Calculated properties

1. free-standing 2H-MoS₂ monolayer with Ti at the Mo site: r²SCAN+rVV10 most stable charge with Fermi level in mid gap -1 e
2. free-standing 2H-WSe₂ monolayer with Ir at the W site: rev-vdW-DF2 most stable charge with Fermi level in mid gap 0.00 e
3. Ag on S's site in free-standing monolayer 2H-WS2: HSE06 most stable charge with Fermi level in mid gap 0.00 e, highest stable charge 1 e, lowest stable charge -1 e